First-principles data

With rev-vdW-DF2, we obtain for Rh(C2H4)Cp adsorbed on Rh(111) a shortest Rh-Rh bond length at the adsorbate/surface interface of 2.46 Å, a minimum adsorbate–surface C–Rh distance of 2.11 Å, a longest Rh–C bond in the adsorbed species of 2.14 Å, a longest carbon-carbon bond length in the adsorbate of 1.49 Å, a Rh–H bond length in the adsorbate of 1.94 Å and a C–H bond length in the adsorbate of 1.16 Å.